Simulation summary

Task: estimate the hybrid DFT (HSE06) result for α-GeTe (-2.4% biaxial strain in the (0001) plane).
Answer: computed smallest direct gap 0.603 eV

Q: What does DFT-PBEsol give for TiSrO<sub>3</sub> (Imma)?
A: The maximum first-shell bond length around titanium is 1.954 angstrom.

Q: What does DFT-PBEsol give for Cd<sub>2</sub>Li<sub>2</sub>NSb (R3m)?
A: The mass density is 5.711 g cm⁻³, the mean nearest-neighbour (NN) spacing is 2.347 angstrom, the unit cell dimension a is 4.256 angstrom, the unit cell dimension c is 20.82 angstrom and the average distance from the Sb site to its 8 nearest neighbors is 2.820 angstrom.

Q: What does DFT (r2SCAN) give for TiNiAl2 (Fm-3m) (remark: doubtful)?
A: The G<sub>H</sub> is 22.77 GPa, the isotropic Young's modulus in the Voigt–Reuss–Hill (VRH) scheme is 64.56 GPa, the single-crystal elastic constant C11 is 134.1 GPa, the single-crystal elastic constant C12 is 128.8 GPa, the single-crystal elastic constant C44 is 63.69 GPa and the VRH Poisson's ratio is 0.418.

Q: What does PBE+D3(BJ) give for Sb<sub>4</sub>As<sub>3</sub>I<sub>3</sub> (Cm) (+4.5% uniaxial strain along [001], other dimensions held)?
A: The density of electronic states g(E) within roughly 0.2 eV on either side of the Fermi level is 0.163 states/eV per atom, the strain energy is 11.05 meV per atom and the longitudinal stress in uniaxial tension (+) or compression (−) is 2.533 GPa.

Task: estimate the DFT-PBE result for IrPtGe2 (Pmc21) (-3.6% biaxial strain in the (010) plane).
Answer: density of electronic states g(E) within roughly 0.2 eV on either side of the Fermi level 0.160 states/eV per atom, strain energy 39.98 meV per atom and mean in-plane stress σ<sub>∥</sub> (positive = tensile) -11.12 GPa

Task: estimate the DFT (LDA) result for ZnMg<sub>3</sub>Te<sub>4</sub> (Cmmm).
Answer: computed band gap 0.32 eV

Q: What does vdW-DF-cx give for Ru8GeSi7 (R3) (on the lattice of Co8GeSi7)?
A: The computed band gap is 0.17 eV.